Computed values

According to r²SCAN+rVV10, perovskite-phase BaTiO<sub>3</sub> with Sr occupying 4 of the Ba sites and Zr occupying 4 of the Ti sites in 8 formula units (one SQS realization, zero-stress geometry, s.g. P1, a ≤ b ≤ c in pseudocubic notation) (remark: not checked against measurements; includes local shifts around the defects) has a mean polar displacement of Ti along a of 0.063 Å, a mean polar displacement of Ti along b of 0.069 Å and a mean polar displacement of Ti along c of 0.116 Å.

According to rev-vdW-DF2, the band of the C-H stretch of CH bonded to two C and O (one mode per cell) at the reacting site after the step O-SiMe3* + AlMe2(OiPr) → O-AlMe(OiPr)* + SiMe4 (earlier: SiMe3(NMe2) binds at O-H and loses NMe2 as HNMe2) on hydroxylated α-cristobalite SiO<sub>2</sub>(101) (single silanols, 4.9 OH/nm²) (supercell cross-section 1.6 nm²) (remark: the product may have lower forms) has a mean length of the stretching bonds of 1.111 Å.

At the r²SCAN+rVV10 on rev-vdW-DF2 geometries level, an ordered monolayer of the carboxylic acid C7H5F9O2 (R-COOH → RCOO* + ½ H2, R = 1H,1H,2H,2H-perfluorohexyl) on (111) face of bare rhodium (remark: this kind of calculation missed its lab check) shows a packing density with the lowest energy per molecule (out of 2.3, 2.68 and 3.22) of 3.22 molecules/nm².

At the collision-limit rate theory on PBE0-D3(BJ)//ωB97X-D3(BJ) level, the protonolysis reaction Sc(CH<sub>3</sub>O)<sub>2</sub>Cl(g) + CH<sub>3</sub>OH(g) → Sc(CH<sub>3</sub>O)<sub>3</sub>(g) + HCl(g) (remark: the same calculation in ωB97M-V missed its lab check on rates; no saddle was found, and the real rate may be far lower) shows a log10 of an upper bound on the rate constant in cm³ molecule⁻¹ s⁻¹ (100 °C, high-pressure limit) of -16.7, a log10 of an upper bound on the rate constant in cm³ molecule⁻¹ s⁻¹ (200 °C, high-pressure limit) of -15.3, a log10 of an upper bound on the rate constant in cm³ molecule⁻¹ s⁻¹ (300 °C, high-pressure limit) of -14.3 and a log10 of an upper bound on the rate constant in cm³ molecule⁻¹ s⁻¹ (400 °C, high-pressure limit) of -13.7.

According to transition-state theory on ωB97M-V//r²SCAN+rVV10, the reaction H(g) + SiH2Cl* → SiH2* + HCl(g) (abstraction by a radical) at a surface Si atom on otherwise H-passivated 3C-SiC(001)-2×1 (H* on an Si next to the site, 1.52 nm² cell) (remark: r2SCAN+rVV10 missed its lab check on barriers) has a log10 of the rate of crossing the barrier in s⁻¹ (from the gas at 1 Torr, per free site, 1100 °C) of 3.1, a log10 of the rate of crossing the barrier in s⁻¹ (from the gas at 1 Torr, per free site, 1350 °C) of 3.5 and a log10 of the rate of crossing the barrier in s⁻¹ (from the gas at 1 Torr, per free site, 1600 °C) of 3.9.

At the r²SCAN+rVV10 level, the Ruddlesden-Popper phase Ba<sub>5</sub>Ti<sub>4</sub>O<sub>13</sub> (stress-free, space group Fmm2) (remark: not checked against measurements) shows a share of O in the valence band edge of 0.99, a share of Ti in the conduction band edge of 0.90 and a share of O in the conduction band edge of 0.09.

At the DD-RSH-CAM level, a B<sub>Al</sub> center in ordered Ga<sub>0.125</sub>Al<sub>0.875</sub>N (Cm, #8) (ordered compound, not a random alloy, Wyckoff site 4b, 4 × N at d<sub>avg</sub> = 1.89 Å) shows an emission width at 300 K (electron capture at charge +1) of 0.73 eV.

At the G0W0@r²SCAN + r²SCAN relaxation energies level, a Pd<sub>i</sub> center in ferroelectric lithium niobate (R3c, #161) (remark: a lower state may be missing; less sure for a partly filled d or f shell; an unsure finite-size correction; a charge may not be stable; the host's gap is unsure; the guest may have taken a host atom's site; not converged with the cell's size; not checked against measurements) shows a transition level above valence band (+4/+3) of 2.46 eV.

According to RPBE ΔSCF on r²SCAN+rVV10 geometries, a Hf atom (bonded to 3 N and C, and to 3 W of the surface) of intact adsorbed HfCp(NMe2)3 on bare W(110) (coverage 0.88 per nm²) (remark: its lab check passed, but had no case like this; partly dissociated, with a bond stretched by over 18%; its calibration, in a metal, may not carry over; less sure for a transition metal in a compound) has a core-level Hf 4f7/2 binding energy (from the Fermi level, calibrated to one measured line) of 14.91 eV.

According to HSE, S<sub>O</sub>-V<sub>Ga</sub> in monoclinic gallium oxide (energetically preferred configuration in each charge state) (remark: not checked against measurements) has a change in formation energy at a hydrostatic volume change of -1.5% (charge -3, Fermi level at the valence band top) of 129 meV, a change in formation energy at a hydrostatic volume change of +1.5% (charge -3, Fermi level at the valence band top) of -144 meV, a change in formation energy at -2% biaxial strain in the (001) plane (charge -3, Fermi level at the valence band top) of -189 meV, a change in formation energy at +2% biaxial strain in the (001) plane (charge -3, Fermi level at the valence band top) of -263 meV, a change in formation energy at -1% strain under uniaxial stress along [100] (charge -3, Fermi level at the valence band top) of 52 meV and a change in formation energy at +1% strain under uniaxial stress along [100] (charge -3, Fermi level at the valence band top) of -67 meV.

At the r²SCAN ΔSCF level, an N atom (bonded to 1 N at 1.40 Å and 3 Ti at 2.01 to 2.07 Å; 2.6 Å from the defect's centre; in the electrode's outer plane) at interstitial O (0.3 Å into the electrode from the electrode's outer plane) in a stack of metal-insulator-metal stack of monoclinic (010) HfO<sub>2</sub> with (001) TiN electrodes and an additional oxygen dose of 7.5 × 10¹⁴ atoms/cm² (remark: atoms' shifts narrowly missed their lab check; one small model of the interface; includes a wider rearrangement of the stack; atoms move off their sites) shows a core-level N 1s binding energy (from the Fermi level, calibrated to one measured line) of 397.55 eV and a core-level N 1s binding-energy shift (relative to the mean line inside the electrode without the defect) of 0.49 eV.

At the r²SCAN level, In<sub>Hf</sub>-H<sub>i</sub> in monoclinic hafnium oxide (total magnetic moment 0 μB for q = 0 and 1 μB for q = -1) (remark: one charge is never the lowest (negative U); one charge would lose its carrier to a band; from an extrapolated curve; such values missed their lab check) shows a relaxation energy (charge -1, from the geometry of charge 0) of 0.65 eV and a Huang Rhys factor (charge -1, from the geometry of charge 0) of 19.

According to RPBE-D3//r²SCAN+rVV10, Cl<sub>2</sub> on an initially clean (10-10) surface of AlN (coverage 1.08 per nm², reacted: split into Cl (on Al) and Cl (on N), 1 Cl-Cl bond opened) (remark: not checked against measurements; other products may be lower) has a reactive adsorption energy from the gas (negative if exothermic) of -3.41 eV.

According to r²SCAN+rVV10 + harmonic transition-state theory on rescaled r²SCAN geometries and vibrations, interstitial bromine diffusion in Cu (copper) (Fm-3m, #225) (along the migration path, Br displaces a host Cu atom and occupies its site) (remark: not checked against measurements; the small cell strains the interstitial, raising its energy; the small cell strains the saddle, raising its energy; one saddle of the network is mostly a move of host atoms, with an assumed prefactor; one hop wasn't confirmed by a DFT saddle, so a barrier may be higher; most of the impurity would be trapped at vacancies, so a measured diffusivity would be lower) has a log10 of the diffusivity in m²/s (100 °C) of -11.7, a log10 of the diffusivity in m²/s (400 °C) of -9.9, a log10 of the diffusivity in m²/s (800 °C) of -9.1, an activation energy of diffusion (Arrhenius slope at 400 °C) of 0.29 eV and a log10 of the diffusion prefactor D0 in m²/s (400 °C) of -7.7.

According to PBEsol on HSE06 geometries, an O vacancy with added F (charge +1; 1.0 Å into the amorphous InGaZn4O7 from the interface; nearest its centre are F at 0.0 Å, In at 2.1 Å and In at 2.1 Å) in a stack of amorphous Al2O3 on amorphous InGaZn4O7 (remark: atoms' shifts narrowly missed their lab check; one small model of the interface; includes a wider rearrangement of the stack) has an initial-state In 3d binding-energy shift caused by the defect (mean over 2 atoms 2.1 Å from the defect's centre) of 0.33 eV, an initial-state O 1s binding-energy shift caused by the defect (one atom 2.5 Å from the defect's centre) of 0.70 eV, an initial-state O 1s binding-energy shift caused by the defect (one atom 2.6 Å from the defect's centre, the lower in value of 2 sorts there) of 0.12 eV, an initial-state O 1s binding-energy shift caused by the defect (one atom 2.6 Å from the defect's centre, the higher in value of 2 sorts there) of 0.77 eV, an initial-state O 1s binding-energy shift caused by the defect (one atom 2.7 Å from the defect's centre, the lower in value of 2 sorts there) of -0.02 eV and an initial-state O 1s binding-energy shift caused by the defect (one atom 2.7 Å from the defect's centre, the higher in value of 2 sorts there) of 0.27 eV.

At the ωB97X-D3(BJ) level, the homogeneous gas-phase protolytic reaction between WBr5 and HCOOH producing W(HCOO)Br4 and HBr shows an activation entropy at 298 K and 1 bar (from separated reactants, doublet path) of -161.7 J/(mol K) and a zero-point contribution to the activation enthalpy (from separated reactants, doublet path) of -9.6 kJ/mol.

At the r²SCAN+rVV10 with PBEsol's Born charges and ε∞ level, a (001) superlattice of anatase TiO2 and SiO2 (2 and 1 cation planes in turn, stress-free, space group C2/c, the ideal anatase cell's axes a ≤ b, single domain at 0 K and fixed strain) (remark: this method missed its lab check) shows a lowest principal static permittivity of 12.7, a middle principal static permittivity of 18.9 and a highest principal static permittivity of 19.3.

According to r²SCAN+rVV10//rev-vdW-DF2, the reaction SiBr2Cl2* → SiBr2Cl* + Cl* on Si-terminated HfSi(210) (axes b < c < a) (remark: the same calculation in rev-vdW-DF2 missed its lab check; the saddle is mainly another motion than the bond's breaking) has an activation barrier from the adsorbed reactant of 0.38 eV and an energy of the transition state relative to the gas-phase reactant of -0.46 eV.

According to PBEsol on HSE06 geometries, an Ir<sub>i</sub> center in beta-silicon nitride (charge +2, spin 1/2, about Ci symmetry, nucleus: Si with 4 N at 1.71 to 1.76 Å, 3.51 Å from the atom with the most spin, mean of 2 alike) (remark: the isotropic part lacks core polarization) has an isotropic ²⁹Si hyperfine coupling a of 3.66 MHz and an axial ²⁹Si hyperfine coupling b (A∥ = a + 2b) of -0.48 MHz.

According to ωB97X-D3(BJ), the first-order saddle point on the gas-phase protolysis pathway from SiFI3 + HI to SiI4 + HF (on the S = 0 spin surface) has a Si-F distance (breaking bond) of 1.90 Å, a Si-F Mayer bond order (breaking bond) of 0.59, a H-I distance (breaking bond) of 2.00 Å, a H-I Mayer bond order (breaking bond) of 0.38, a Si-I distance (forming bond) of 2.76 Å and a Si-I Mayer bond order (forming bond) of 0.70.

At the rev-vdW-DF2 level, the bond-breaking step MoO<sub>2</sub>Cl<sub>2</sub>* → MoO<sub>2</sub>Cl* + Cl* on oxygen-precovered molybdenum (110), 10.7 O nm⁻² (cell cross-section 1.12 nm^2) (remark: this method missed its lab check on clean surfaces' barriers; the layer rearranges into a higher form than its reference, and a lower one may exist; an adsorbed state may be short-lived; it may split as it lands; the layer has a lower arrangement that the search missed; the saddle has no imaginary mode on a rigid slab; DFT didn't follow the whole path) shows an activation barrier from the adsorbed reactant of 0.10 eV.

At the DD-PBE0 on HSE06 geometries level, Mg on Ga's site next to Mn on Ga's site in wurtzite GaN (P63mc) (charge +1, spin 1, about Cs symmetry, nucleus: Ga with 4 N at 1.89 to 2.06 Å, 3.24 Å from the atom with the most spin, mean of 2 alike) (remark: the isotropic part lacks core polarization) shows an isotropic ⁶⁹Ga hyperfine coupling a of 23.5 MHz and an axial ⁶⁹Ga hyperfine coupling b (A∥ = a + 2b) of 1.78 MHz.

According to rev-vdW-DF2//r²SCAN+rVV10, the reaction Zr(CF3COO)2* + F* + CF3COOH(g) → Zr(CF3COO)3* + HF(g) at a top Zr atom (originally bonded to 6 F; already out on the surface, 6.4 Å from its lattice site) on fluorinated monoclinic ZrO2(-111), with 18.0 F per nm² (in a rebuilt form of the surface, 1.33 nm² cell) (remark: not checked against measurements; includes a rearrangement of the surface; the surface has many rebuilt forms, and lower ones may exist; the surface is metastable, as it has a lower form) has a reaction energy of the ligand's uptake of -0.13 eV.

According to r²SCAN on HSE06 geometries, Si on Zr's site next to interstitial H in monoclinic ZrO2 (P21/c) (charge 0, spin 1/2, about C1 symmetry, nucleus: Zr with 7 O at 2.04 to 2.27 Å, 3.37 Å from the atom with the most spin) (remark: this charge is never the stable one) has a quadrupole coupling eQVzz/h of ⁹¹Zr of -15.6 MHz and a net spin on the atom (in its Voronoi cell) of 0.009 electrons.

At the PBE0-D3(BJ)/SMD//B3LYP-D4 level, Si–O bond scission of Si(OH)<sub>2</sub>–O by HF together with HCl in water, cyclic Si(OH)<sub>2</sub>O(SiH<sub>2</sub>O)<sub>2</sub> (cluster model for strained SiO<sub>2</sub>) (3 more waters included explicitly, 1 mol dm⁻³ etchant with its components already associated, proceeds associatively) (remark: this method missed its lab check; in ωB97M-V/SMD it lies below a neighboring minimum, so is no barrier from that side) shows a Gibbs energy of the third transition state relative to the separated reactants (Si-O breaks and H transfer, 25 °C) of 40.6 kJ/mol.

At the rev-vdW-DF2 level, the reaction CH3CH2I* → CH3CHI* + H* on Ir(111) precovered with 1.9 (Cp) per nm² (1.61 nm² cell) (remark: not checked against measurements; the layer has a lower arrangement that the search missed) shows a reaction energy (each species adsorbed separately) of -0.17 eV.

At the r²SCAN with half a core hole level, an O atom (neighbours Ga at 1.83 Å (which has 4 O), Zn at 1.93 Å (4 O), Ga at 2.04 Å (5 O)) in amorphous Ga-Zn mixed oxide with a molar Ga-to-Zn ratio of 1:1 (defect-free, melt-quenched sample 7, broadened by 1 eV, energy scale aligned to the experimental peak of ZnO) (remark: not checked against measurements; a learned potential made the glass) shows a peak cross-section of the O K-edge absorption (1st of 3 peaks) of 1.06 Mb, a peak cross-section of the O K-edge absorption (2nd of 3 peaks) of 1.11 Mb and a peak cross-section of the O K-edge absorption (3rd of 3 peaks) of 0.79 Mb.

At the ωB97M-V/SMD//B3LYP-D4 level, HBr attack on a Ga(OH)<sub>2</sub>(H<sub>2</sub>O)-SbH<sub>2</sub> cluster representing GaSb with Ga–Sb bond rupture in aqueous medium (with 3 extra waters treated explicitly, 1 mol L⁻¹ preassembled etchant, metal first coordinates the incoming group) (remark: this method missed its lab check; the metal has fewer neighbors than in many solids, so may react far more easily than its film; the metal may hold too few waters; ωB97M-V's barriers on metals are below measured ones) shows a Gibbs energy barrier at 25 °C (largest rise from the reactants or any minimum reached first) of 107.1 kJ/mol and a log10 of the Eyring rate per bond in s⁻¹ (25 °C, 1 mol/L of preassociated etchant) of -6.0.

According to RPBE, one adsorbed Zn atom on the bare (100) surface of ZrN (unreacted with the surface) (remark: the same calculation in r2SCAN+rVV10 missed its lab check) has a binding energy against the free atom (positive if bound) of 0.13 eV.

According to r²SCAN ΔSCF on r²SCAN+rVV10 geometries, a Cl atom (bonded to P, and to Ru of the surface; one of 2 alike) of intact adsorbed PCl3 on bare Ru(0001) (coverage 0.99 per nm²) (remark: not checked against measurements; at best metastable, as a reacted form is lower) has a core-level Cl 2p3/2 binding-energy shift (relative to Cl bonded to P in gaseous PCl3, after adding the adsorbate-free surface's work function) of -2.36 eV, an initial-state part of the Cl 2p3/2 shift (relative to Cl bonded to P in gaseous PCl3, after adding the adsorbate-free surface's work function) of 0.80 eV and a final-state (screening) part of the Cl 2p3/2 shift (relative to Cl bonded to P in gaseous PCl3, after adding the adsorbate-free surface's work function) of -3.16 eV.

According to ωB97X-D3(BJ), the reactant complex of the gas-phase reaction MoH2Cp2 + Si(OOH)(OSiH3)3 → MoH(OOSi(OSiH3)3)Cp2 + H2 (singlet; second reactant: a molecular model of a hydroperoxide; surface modeled: silica) has a H-H distance (bond that the reaction forms) of 1.73 Å and a H-H Mayer bond order (bond that the reaction forms) of 0.04.

At the rev-vdW-DF2 on r²SCAN+rVV10 geometries level, one hydrogen atom on free-standing single-layer hexagonal BN containing a single boron vacancy (remark: barely checked against measurements) shows a binding energy (at its deepest site, against the free atom, positive if bound) of 5.09 eV, an energy relative to ½ H2 (at its deepest site) of -2.67 eV and an energy relative to an adatom on the pristine sheet (at its deepest site) of -5.02 eV.